Simulation summary

Calculations on InP (F-43m) with Sn on 1.56% of the In sites (3.1×10²⁰ cm⁻³) (periodic array of neutral dopants, at the undoped r2SCAN+rVV10 lattice, no spin-orbit coupling) with r2SCAN meta-GGA (remark: the same calculation in HSE06 missed its lab check) yield a calculated host band gap change from the same number of free electrons alone (jellium countercharge, no dopant atoms) of -0.005 eV.

With HSE06 on r²SCAN geometries, we obtain for Si3Ge (P-4m2) with Ga on 4.17% of the Si sites (1.5×10²¹ cm⁻³) (ordered alloy, periodic array of neutral dopants, site beside 2 Si and 2 Ge, at the undoped r2SCAN lattice, site symmetry mm2, no spin-orbit coupling) (remark: this method missed its lab check; another form is close in energy, and other methods may prefer it) a calculated ΔE_g (undoped host, same hole density, jellium background) of -0.002 eV, an optical mass m_opt with the acceptors replaced by host atoms and jellium at the same hole count of 0.374 mₑ and an unscreened plasma energy of the pristine host with as many holes and a uniform compensating background charge of 2.36 eV.